Computed values

crystal	system	method	remark	result
interstitial H in a non-crystalline In-Ga-Zn mixed oxide (In:Ga:Zn = 2:1:2 by moles of metal)	161-atom model no. 3	HISS	a learned potential made the glass; not checked against measurements	thermodynamic transition level (+1/-1) below E_C (most favorable site per charge state, only hydride configurations at q = -1) -0.69 eV; depth of the thermodynamic transition level ε(+1/-1) below the CBM, using the most stable site for each charge -0.47 eV
zincite (ZnO)	defect pair of a substitutional F impurity at the O site and a Zn vacancy defect, charge +1, spin 1, about Cs symmetry, nucleus: Zn with 4 O at 1.94 to 2.01 Å, 2.01 Å from the atom with the most spin, mean of 2 alike, the higher in isotropic coupling's size of 2 such	DD-PBE0 on HSE06 geometries	the isotropic part lacks core polarization	isotropic part of the zinc-67 hyperfine coupling -9.56 MHz; ⁶⁷Zn anisotropic hyperfine constant b (A∥ = a + 2b) -0.96 MHz
aqueous-phase ligand exchange equilibrium [Ga(H2O)6]³⁺ + NH2OH ⇄ [Ga(NH2OH)(H2O)5]³⁺ + H2O	ligand, in any protonation state: hydroxylamine	r2SCAN-D4/SMD//B3LYP-D4 with no outer waters	the same calculation in ωB97M-V/SMD missed its lab check; the method's mean absolute error on like measurements is 8.8 log units	base-10 logarithm of the binding constant K at 25 °C 6.4
OH_S substitutional complex in monolayer 1T-ZrS2 without substrate	-	HSE06	depends on the cell's size; a lower bound, as the guest's own compounds aren't counted; not checked against measurements	formation energy in the neutral charge state in the Zr-rich limit, with O and H referenced to gas-phase O2 and H2, respectively -4.20 eV; formation energy in the neutral charge state in the S-rich limit, with O and H referenced to gas-phase O2 and H2, respectively -1.55 eV
wurtzite AlN with O on 6.25% of the anion sites and compensating vacancies on 2.08% of the cation sites	stress-free, Al47N45O3 cell	r2SCAN+rVV10	-	volume/cation 20.70 Å³; axial ratio 1.599; internal parameter u averaged over the cell 0.3824
reaction Al(CH3CH(CH2)CH3)3(g) + RhH(PF3)4(g) → RhAl(s) + 3 CH3C(CH2)CH3(g) + 4 PF3(g) + 2 H2(g)	-	RPBE//rev-vdW-DF2	this method missed its lab check, putting depositions too far uphill	ZPE-uncorrected reaction energy (electronic energies only) 0.79 eV; Gibbs free energy of reaction at 200 °C and 1 bar partial pressure of each gas -4.87 eV; Gibbs free energy of reaction at 300 °C and 1 bar partial pressure of each gas -5.90 eV; Gibbs free energy of reaction at 400 °C and 1 bar partial pressure of each gas -6.92 eV
polar o-ZrO2 co-doped with cation-site La (3.12%) and anion-site F (1.56%)	stress-free boundary conditions, one quasirandom Zr31LaO63F simulation cell, whole-cell polarization switching that swaps polar and spacer layers	LDA	the same calculation in r2SCAN+rVV10 missed its lab check; real films switch at far lower fields	intrinsic coercive field from the maximum slope of the switching path, forward 9.5 MV/cm; E_c,int from the path's maximum slope, backward direction 8.4 MV/cm
gas-phase reaction MoO2Br2 + SiH(OSiH3)3 → MoO2(Si(OSiH3)3)Br + HBr	second reactant: a molecular model of a hydride; surface modeled: silica	r2SCAN-D4//ωB97X-D3(BJ)	not checked against measurements; a species has a lower, rearranged form	298 K reaction enthalpy 136.2 kJ/mol
ordinary bond between two Si atoms near the SiO2/Si(001) boundary in model 2	located in Si, interface 1 at a distance of 1.9 Å	TASK	one site in one model; one charge is only metastable; the same calculation in HSE06 missed its lab check	E(+2/+1) − E_V, with E_V of Si -0.33 eV; E(+2/0) − E_V, with E_V of Si -1.04 eV; E(+1/0) − E_V, with E_V of Si -1.75 eV
amorphous Al2O3 between TaN(001) electrodes with 4.8 more O per nm²	mean line of the regular N atoms inside the electrode in a stack	LAK ΔSCF on r2SCAN geometries	one small model of the interface; the stack has a lower, rebuilt form	N 1s core-level binding energy referenced to E_F and calibrated against one experimental peak 398.10 eV
aqueous cleavage of the Si-O bond of Si-OH at a corner of the cube Si8O12, whose other corners bear H (a cluster model of SiO2) by HF	3 additional explicit water molecules, 1 M etchant, associative mechanism	B3LYP-D4/C-PCM	this method missed its lab check	free energy rise between the two structures that determine the ωB97M-V barrier (25 °C) 52.2 kJ/mol
Si-O bond cleavage in Si(OH)3-OH by NH3 in aqueous solution	3 additional explicit water molecules, 1 M etchant, associative mechanism	ωB97M-V/SMD//B3LYP-D4	this method missed its lab check; in ωB97M-V/SMD it lies below a neighboring minimum, so is no barrier from that side	free energy of the second transition state (2 hydrogen transfers) with respect to the isolated reactants at 25 °C 105.8 kJ/mol; Gibbs free energy of TS3 (Si-O bond cleavage and H transfer) relative to the separated reactants at 25 °C 109.0 kJ/mol
surface reaction CH3CH(ads) + O(ads) → CH3C(ads) + OH(ads) on Mo(110)	-	harmonic transition-state theory on RPBE//rev-vdW-DF2	-	log10 k_fwd (s⁻¹ per site, unit coverages) at 200 °C 2.0; log10 k_fwd (s⁻¹ per site, unit coverages) at 300 °C 3.9; log10 k_fwd (s⁻¹ per site, unit coverages) at 400 °C 5.3; log10 of the reverse rate coefficient in s⁻¹ per surface site at 300 °C, for unit coverages of the reacting species 5.6
bare Pt(111) surface	bis(dimethylamino)dimethylsilane adsorbed, slab cell with a surface area of 1.07 nm²	r2SCAN+rVV10	its electronic state is in doubt	molecular E_ads, negative for exothermic adsorption -2.08 eV
Y–Cs pair (neutral atoms, isolated)	lowest-energy state found, with respect to the isolated atoms	scalar-relativistic r2SCAN	not checked against measurements	interatomic potential at 2.4 Å 1.921 eV; interatomic potential at 2.6 Å 0.737 eV; interatomic potential at 2.8 Å 0.113 eV; interatomic potential at 3 Å -0.229 eV; interatomic potential at 3.25 Å -0.441 eV
InGaZnO4 (amorphous, low density, 4.75 g/cm³)	Ga atom (bonded to 4 O; 3.81 Å from the defect) at interstitial H (charge -1; as a hydroxyl; nearest metals Ga at 2.3 Å, In at 2.6 Å, Zn at 3.0 Å, Ga at 3.1 Å and In at 3.1 Å)	r2SCAN	such values missed their lab check; a learned potential made the glass; metals trap two of the electrons, and in HSE06 such forms are almost never as stable as charge +1	⁷¹Ga C_Q 15.1 MHz; EFG asymmetry parameter η 0.46
(001)-oriented monoclinic HfO2 on amorphous SiO2	O vacancy with 2 La in place of 2 Hf beside it (charge -1; spin moment 1 μB; 0.9 Å into the monoclinic HfO2 from the interface; nearest its centre are La at 1.8 Å, La at 1.9 Å and O at 2.3 Å) in a stack	PBEsol on HSE06 geometries	atoms' shifts narrowly missed their lab check; one small model of the interface; includes a wider rearrangement of the stack	initial-state contribution to the defect-induced O 1s binding-energy shift of an atom 2.3 Å from the defect's center -0.26 eV; initial-state contribution to the defect-induced O 1s binding-energy shift of an atom 2.6 Å from the defect's center -1.27 eV; initial-state contribution to the defect-induced O 1s binding-energy shift of an atom 2.8 Å from the defect's center -0.65 eV; defect-induced O 1s BE shift without final-state effects (one atom 2.9 Å from the defect center, 3rd highest signed value of the 3 site types there) -0.65 eV; defect-induced O 1s XPS binding energy shift in the initial-state approximation for an atom located 2.9 Å from the center of the defect, ranked 2nd of the 3 types there in descending order of value -0.08 eV; initial-state O 1s core-level shift (CLS) in binding energy due to the defect for a single atom at 2.9 Å from its centre (highest in value of 3 inequivalent sites there) 0.00 eV
hydrogen interstitial (H_i) in amorphous In-Zn oxide with In:Zn = 5:1	realization no. 6 of the 174-atom cell, electron chemical potential at the CBM, atomic reference ½H2	HSE06	a learned potential made the glass; the activation energy is too high, to judge by measurements	E_f + E_m (lowest formation energy, long-range migration barrier), q = +1 -0.35 eV
Be–Zr pair (neutral atoms, isolated)	lowest electronic state found, head-on collision, vs. center-of-mass energy	scalar-relativistic Hartree-Fock	not checked against measurements	minimum internuclear distance at a collision energy of 1000 eV 0.3501 Å; minimum internuclear distance at a collision energy of 3000 eV 0.2061 Å
otherwise H-passivated Si(001)-(2×1) surface	band of the scissor of NH2 bonded to Ge (one mode per cell) at the reacting site after the step NH3(g) → NH2* + H* (at the two atoms of one dimer (bare Ge and bare Ge)), A_cell = 2.4 nm²	rev-vdW-DF2	not checked against measurements; the product may have lower forms	IR intensity per cell with the field normal to the surface 2.2 km/mol
amorphous Si3N4 with 4.3 NH2 and 4.3 NH per nm²	reaction N-H* + MoCl5 → N-MoCl4* + HCl at a full inhibitor layer of acetic acid (bound by AcOH + NH2* → C2H3O2* + NH3; 4.3 per nm²), less one molecule per cell,, 1.16 nm² cell, gas at 10 Pa	transition-state theory on optB88-vdW//r2SCAN+rVV10	not checked against measurements; a higher saddle may lie on the way; from a constrained structure, not a true saddle; its edge-sharing tetrahedra may be unusually reactive; one patch of a glass that a learned potential made; the slab has a lower form; with estimated vibrations	Arrhenius activation energy for reaction from the adsorbed state (400 °C) 0.54 eV; base-10 logarithm of the unimolecular rate constant from the adsorbed state in s⁻¹ at 400 °C 9.2; log10 of the reactive sticking probability at 400 °C -0.2
gallium zinc oxide (amorphous, 2 Ga per 1 Zn)	O atom (bonded to 4 Ga; to 3 Ga without the defect; 2.56 Å from the defect) at interstitial H (charge -1; as a hydroxyl; nearest metals Ga at 2.5 Å, Ga at 2.5 Å, Zn at 2.9 Å, Ga at 3.0 Å and Ga at 3.2 Å)	r2SCAN	such values missed their lab check; a learned potential made the glass; metals trap two of the electrons, and in HSE06 such forms are almost never as stable as charge +1; includes a lasting rearrangement of the glass	¹⁷O NMR quadrupolar coupling parameter C_Q -2.47 MHz; EFG asymmetry parameter η 0.46
hydroxylated m-HfO2(-111) with terminal and bridging OH coverages of 2.3 and 2.3 nm⁻²	F atom (in C2F3O2; bonded to C; one of 3 alike) of reacted CF3COOH (split into C2F3O2 (on Hf) and H (on O)), at a coverage of 0.76/nm²	r2SCAN ΔSCF on r2SCAN+rVV10 geometries	not checked against measurements; other products may be lower	F 1s binding energy shift relative to F bonded to C in gas-phase CF3COOH -1.03 eV; initial-state term of ΔE_B(F 1s) relative to F attached to C in CF3COOH gas -0.16 eV; F 1s final-state shift (screening part only) vs. C-bonded F in CF3COOH(g) -0.87 eV
interstitial O in amorphous In-Zn oxide (In:Zn = 1:3)	at a site where it rests at charge 0 as a peroxide ion, with O bonded to Zn at 2.07 Å, In at 2.28 Å, In at 2.41 Å, and O bonded to Zn at 2.05 Å, Zn at 2.10 Å, In at 2.22 Å, Fermi level at the conduction band minimum, against ½O2	HISS	a learned potential made the glass; not checked against measurements, and a related check on crystals missed; one site in one model; includes a lasting rearrangement of the glass	formation energy at charge 0 0.74 eV